When K<sub>2</sub>MgSb in No. 129 (wavelength: 555, thickness: 200) is calculated with GGA-PBEsol, the a* is 0.00, the CIELAB b* is -14, the C*<sub>ab</sub> is 14, the flat-surface solar absorptance is 69 %, the daylight transmittance at a film thickness of 200 nm is 3 % and the width of the spectral range with hyperbolic behavior is 0.52 eV.

When Li<sub>2</sub>AuSn in No. 216 (wavelength: 633, thickness: 10) is calculated with GGA-PBEsol, the a* is 43, the CIELAB b* is -20, the C*<sub>ab</sub> is 47, the flat-surface solar absorptance is 33 %, the daylight transmittance at a film thickness of 10 nm is 76 % and the width of the spectral range with hyperbolic behavior is 0.00 eV.

When Ge<sub>3</sub>Te<sub>2</sub>Cl<sub>6</sub> in No. 147 (wavelength: 555, thickness: 200) is calculated with r2SCAN+rVV10, the a* is -8, the CIELAB b* is 3, the C*<sub>ab</sub> is 9, the flat-surface solar absorptance is 75 %, the daylight transmittance at a film thickness of 200 nm is 5 % and the width of the spectral range with hyperbolic behavior is 0.77 eV.

We ran GGA-PBEsol on Sc<sub>2</sub>Hf<sub>5</sub>N<sub>8</sub> in No. 139 (wavelength: 633, thickness: 10) and found that its a* is -8, its CIELAB b* is -14, its C*<sub>ab</sub> is 16, its flat-surface solar absorptance is 53 %, its daylight transmittance at a film thickness of 10 nm is 69 % and its width of the spectral range with hyperbolic behavior is 0.12 eV.

We ran r²SCAN on LiMgGa<sub>10</sub>O<sub>16</sub> in No. 20 (wavelength: 633, thickness: 10) and found that its a* is -5, its CIELAB b* is -12, its C*<sub>ab</sub> is 13, its flat-surface solar absorptance is 71 %, its daylight transmittance at a film thickness of 10 nm is 98 % and its width of the spectral range with hyperbolic behavior is 0.00 eV.

We ran r²SCAN on Cs<sub>2</sub>Au in No. 60 (wavelength: 1550, thickness: 10) and found that its a* is 20, its CIELAB b* is 40, its C*<sub>ab</sub> is 45, its flat-surface solar absorptance is 78 %, its daylight transmittance at a film thickness of 10 nm is 84 % and its width of the spectral range with hyperbolic behavior is 0.00 eV.

We ran r²SCAN on Li<sub>4</sub>NbO<sub>4</sub> in No. 13 (wavelength: 633, thickness: 10) and found that its a* is 18, its CIELAB b* is -9, its C*<sub>ab</sub> is 20, its flat-surface solar absorptance is 71 %, its daylight transmittance at a film thickness of 10 nm is 95 % and its width of the spectral range with hyperbolic behavior is 0.27 eV.